- MgBeSi2As4 (space group I-4): HSE06 with spin–orbit coupling undoped Seebeck coefficient at 900 K in the density-of-states scattering model -622 μV K⁻¹
- GaSe2 (space group P1): r²SCAN with spin–orbit coupling (remark: The undoped crystal's own electrons and holes change the coefficient by 10 μV/K or more up to 10¹⁸ per cm³ at 900 K, and the second set's often at heavier doping and lower temperature too. Those values hang on the gap, and on giving electrons and holes the same relaxation time. r2SCAN usually makes a gap too narrow. HSE06 gives these bands a gap of 1.57 eV) undoped Seebeck coefficient at 600 K in the density-of-states scattering model -779 μV K⁻¹, undoped Seebeck coefficient at 900 K in the density-of-states scattering model -521 μV K⁻¹